Calculated properties

Q: What does HSE06 give for tetragonal Cu4Pd5V (space group P4/mmm)?
A: The calculated bandgap energy is 0.00 eV.

Q: What does PBE0-1/3 give for triclinic BaPdS6 (space group P-1)?
A: The calculated bandgap energy is 3.15 eV.